Computed values

Calculations on an O atom (bonded to 1 In and 2 Ga; 3.21 Å from the defect) at interstitial H (charge +1; as a hydroxyl; nearest metals In at 2.5 Å, In at 2.6 Å, In at 2.7 Å, Zn at 2.9 Å and Ga at 3.2 Å) in low-density a-InGaZnO₄ (ρ = 4.75 g/cm³) with r²SCAN (remark: not checked against measurements; a learned potential made the glass; without the cell's charged background, about 0.2 eV higher per unit of positive charge; with the core hole its sign may differ) yield an O 1s binding energy shift without final-state effects, relative to the O average in the defect-free film of 0.11 eV and an initial-state oxygen 1s core-electron binding energy minus that of the same atom without the defect of 0.04 eV.